Simulation summary

When the band of the Si-O stretch of OH bonded to Si (mixed with the bend of OH bonded to Si; wag of SiH2 bonded to two O; the lower in wavenumber of 2 such; one mode per cell) at the reacting site after the step O-H* + O-SiH3* → (O)2SiH2* + H2 (earlier: SiH3(NiPr2) binds at O-H and loses NiPr2 as HNiPr2) on amorphous SiO2 surface carrying 4.1 × 10¹⁴ OH/cm² (1.5 nm² cell) is calculated with r²SCAN+rVV10 (remark: one small patch, and a learned potential made the glass; the product may have lower forms), the average length of the bonds undergoing the stretching vibration is 1.609 Å, the axial component of the bond's Cartesian interatomic force constant is 29.6 eV/Å² and the weight of the assigned motion in the band is 31 %.

When the band of the symmetric Si-H stretch of SiH3 bonded to Si (one mode per cell) at the reacting site after the step SiH4(g) → SiH3* + H* (at an adatom and the nearest rest atom (bare Si and bare Si)) on clean Si(111)-2×2 with adatoms (1.5 nm² cell) is calculated with DFT (PBEsol) (remark: the product may have lower forms), the average length of the bonds undergoing the stretching vibration is 1.501 Å.

We ran DFT (PBEsol) on the band of the antisymmetric N-H stretch of hydrogen-bonded NH2 bonded to Si (one mode per cell) at the reacting site after the step N-H* + MoCl5 → N-MoCl4* + HCl on β-Si3N4(0001) functionalized with NH2 at 6.0/nm² and NH at 6.0/nm² (1.5 nm² cell) (remark: the product may have lower forms) and found that its average length of the bonds undergoing the stretching vibration is 1.028 Å.

We ran rev-vdW-DF2 on the band of the antisymmetric Mo-O stretch of O bonded to Hf and Mo (mixed with the bend of OH bonded to two Hf; 3 modes per cell) at the reacting site after the step O-H* + MoO2Cl2 → O-MoO2Cl* + HCl on hydroxylated m-HfO2(-111) with 2.3 terminal and 2.3 bridging OH groups per nm² (1.3 nm² cell) (remark: the product may have lower forms) and found that its average length of the bonds undergoing the stretching vibration is 1.783 Å.

When the band of the O-H stretch of OH bonded to two Al (the lower in wavenumber of 2 such; one mode per cell) at the reacting site before the step O-H* + SiCl4 → O-SiCl3* + HCl on hydroxylated alpha-Al2O3 (0001) carrying 15.3 × 10¹⁴ bridging OH/cm² (1.4 nm² cell) is calculated with rev-vdW-DF2, the average length of the bonds undergoing the stretching vibration is 0.972 Å.